DFT results

[AM05] CoPdZrSi2 in F222, #22 (remark: doubtful: it includes the strain energy of another functional's geometry): formation energy referenced to the I4/mmm phases of Co2ZrSi2 and Pd2ZrSi2 = 56.68 meV atom⁻¹